DFT results

[r²SCAN] Hf5NiSn3 [P63/mcm]: real part of the relative permittivity at 633 nm = 4.9, imaginary dielectric function ε_2(633 nm) = 15
[r²SCAN] tetragonal Ag12Ga3Sn [P4/mmm]: real part of the relative permittivity at 633 nm = -20, imaginary dielectric function ε_2(633 nm) = 5.4
[r²SCAN] Sr2PtZn3Al4 [P-4m2]: real part of the relative permittivity at 633 nm = -7.0, imaginary dielectric function ε_2(633 nm) = 16
[r²SCAN] orthorhombic Ti3Ir2Cu [Cmmm]: real part of the relative permittivity at 633 nm = 0.41, imaginary dielectric function ε_2(633 nm) = 21
[r²SCAN] cubic ZrTiMoCu [F-43m]: real part of the relative permittivity at 633 nm = -4.5, imaginary dielectric function ε_2(633 nm) = 26
[r²SCAN] tetragonal Mg6Rh2Ag [P42/mnm]: real part of the relative permittivity at 633 nm = -5.5, imaginary dielectric function ε_2(633 nm) = 12
[r²SCAN+rVV10] La6CuSe5 [C2/m]: real part of the relative permittivity at 633 nm = -2.1, imaginary dielectric function ε_2(633 nm) = 3.5
[r²SCAN] orthorhombic Zr3GeB [Cmcm]: real part of the relative permittivity at 633 nm = 1.8, imaginary dielectric function ε_2(633 nm) = 16
[r²SCAN] hexagonal SrNiZn [P-6m2]: real part of the relative permittivity at 633 nm = -4.5, imaginary dielectric function ε_2(633 nm) = 15
[r²SCAN] tetragonal Ba2Au4ZnGa3 [P-4m2]: real part of the relative permittivity at 633 nm = -11, imaginary dielectric function ε_2(633 nm) = 23
[r²SCAN] hexagonal MgHf5 [P-62m]: real part of the relative permittivity at 633 nm = -0.78, imaginary dielectric function ε_2(633 nm) = 21
[r²SCAN] orthorhombic Pd2TiSi [Cmcm]: real part of the relative permittivity at 633 nm = 0.95, imaginary dielectric function ε_2(633 nm) = 26